DFT results

formula & space group & case & method & remark & result \\
\hline
Y6RuO12 & R-3 & - & r2SCAN meta-GGA & - & cell volume per atom 13.4 Å^3/atom \\
K$_{6}$ZnBi$_{5}$ & #59 & (010) facet, K termination above Bi & r2SCAN+rVV10 & - & mean in-plane tensile surface stress 0.1 N/m \\
Na2S2O3 & P21/c & interstitial H & r2SCAN with HSE06 band edges & - & number of unpaired electrons per defect of charge +1 0.00; number of unpaired electrons per defect of charge 0 1; number of unpaired electrons per defect of charge -1 0.00 \\
cubic K$_{3}$Sb & - & hole self-trapping & r2SCAN+rVV10 & no self-trapped carrier was found & trapping energy 0.00 eV \\
GeAsTe$_{3}$ & #162 & neutral Te vacancy, Te-rich & r2SCAN+rVV10 & - & energy of formation 0.75 eV \\
YB$_{4}$ & #127 & neutral B vacancy, site 8j at 0.04 0.18 0.5, B-rich & r2SCAN meta-GGA & - & defect formation energy without geometry optimisation 3.27 eV \\
baddeleyite (ZrO$_{2}$) & - & Sr at the Zr position next to Sr at the Zr position & r2SCAN meta-GGA & the host may rearrange around Sr_Zr–Sr_Zr(0); the host may rearrange around Sr_Zr(0) & binding energy of the complex (Sr$_{\mathrm{Zr}}$ (q = 0) + Sr$_{\mathrm{Zr}}$ (q = 0) -> (Sr$_{\mathrm{Zr}}$-Sr$_{\mathrm{Zr}}$) (q = 0), positive if bound) 1.45 eV \\
BAs & - & interstitial vanadium diffusion, zinc-blende, neutral, unpaired electrons: 1 & RPA+ on r2SCAN's orbitals & If the spin changes on the way, to 3 unpaired electrons, the barrier in r2SCAN could be as low as 2.75 eV; If the spin changes on the way, to 3 unpaired electrons, the barrier in HSE06 could be as low as 2.60 eV; this method missed its lab check & barrier to long-range migration in 3D 3.28 eV \\
Cs$_{2}$CdSn$_{3}$Se$_{8}$ & #19 & Se vacancy, site 4a at 0.03 0.87 0.46 & HSE06 hybrid DFT & further charges may be stable & E(2+/0) - E$_{VBM}$ 0.36 eV; E$_{CBM}$ - E(2+/0) 1.65 eV \\
ordered Ba$_{0.25}$Sr$_{0.75}$F$_{2}$ & #221 & La at the Sr position, in the growth that favours it most & r2SCAN with HSE06 band edges & further charges may be stable & midgap formation energy -2.76 eV \\
BiGaTeO$_{6}$ & #149 & O vacancy & DD-RSH-CAM & further charges may be stable & E(2+/0) - E$_{VBM}$ 1.94 eV; E$_{CBM}$ - E(2+/0) 2.49 eV \\
Li2PdO2 & Immm & interstitial Pd & DD-RSH-CAM & - & E(2+/+) - E$_{VBM}$ 0.98 eV; E$_{CBM}$ - E(2+/+) 3.86 eV; E(+/0) - E$_{VBM}$ 2.69 eV; donor ionization energy (+/0) 2.15 eV; acceptor ionization energy (0/-) 3.25 eV; E$_{CBM}$ - E(0/-) 1.59 eV \\